First-principles data

Task: estimate the r²SCAN+U result for tetragonal Fe2VF6 [#136].
Answer: calculated band gap 2.11 eV

Task: estimate the HSE06 hybrid DFT result for rhombohedral PtS2 [#166].
Answer: calculated band gap 1.76 eV
In experiments on PtS2 (P-3m1), the band gap is 0.95 eV (layer-type structure).

Q: What does r2SCAN meta-GGA give for trigonal Ca4YScN4 [#164]?
A: The calculated band gap is 0.00 eV.

Q: What does HSE06 hybrid DFT give for cubic Mg7ZnO8 [#225]?
A: The calculated band gap is 5.79 eV.

Q: What does HSE06 hybrid DFT give for rhombohedral KYHf3CN4 [#160]?
A: The calculated band gap is 1.27 eV.

Task: estimate the r2SCAN meta-GGA result for triclinic Sc4Zr3O12 [#2].
Answer: calculated band gap 4.63 eV

Task: estimate the HSE06 hybrid DFT result for orthorhombic CaGeN2 [#29].
Answer: calculated band gap 3.85 eV

Q: What does r2SCAN meta-GGA give for monoclinic InSe [#9]?
A: The calculated band gap is 1.02 eV.
Measurements on InSe (phase not stated) find a band gap of 1.26 eV.

Task: estimate the r2SCAN meta-GGA result for tetragonal Mg2AuIn [#123].
Answer: calculated band gap 0.00 eV

Task: estimate the HSE06 hybrid DFT result for Cu2Be13Te14 [Pm].
Answer: calculated band gap 0.78 eV

Task: estimate the r2SCAN meta-GGA result for rhombohedral CaOs3PdSb12 [#148].
Answer: calculated band gap 0.00 eV

Task: estimate the r2SCAN meta-GGA result for trigonal TlPb2 [#164].
Answer: calculated band gap 0.00 eV

Task: estimate the r²SCAN+rVV10 result for cubic W4SiTe8 [#216].
Answer: calculated band gap 0.00 eV

Q: What does HSE06 hybrid DFT give for CdBe3Se4 [Pmn21]?
A: The calculated band gap is 3.56 eV.

Q: What does HSE06 hybrid DFT give for CH2O2F2·HF [P-1]?
A: The calculated band gap is 9.13 eV.

Q: What does r2SCAN meta-GGA give for tetragonal Li2WSiN4 [#82]?
A: The calculated band gap is 2.96 eV.

Q: What does B3LYP give for tetragonal MgAu2O4 [#88]?
A: The calculated band gap is 3.31 eV.

Q: What does HSE06 hybrid DFT give for orthorhombic CaGe2O5?
A: The calculated band gap is 4.88 eV.

Q: What does HSE06 hybrid DFT give for ScIn3Ga6O12N2 [P3m1]?
A: The calculated band gap is 2.46 eV.

Task: estimate the r2SCAN meta-GGA result for K2Pt2Ge [C2/c].
Answer: calculated band gap 0.00 eV

Task: estimate the HSE06+D3 result for tetragonal (SF3)(BF4) [#81].
Answer: calculated band gap 7.77 eV

Task: estimate the vdW-DF3-opt2 result for monoclinic LiNdTe5Se [#11] (remark: 4f levels left out).
Answer: calculated band gap 0.00 eV

Task: estimate the r2SCAN meta-GGA result for K2InGaSn4 [I-42d].
Answer: calculated band gap 0.62 eV

Task: estimate the r²SCAN+rVV10 result for CsCuSe4 [P212121].
Answer: calculated band gap 1.44 eV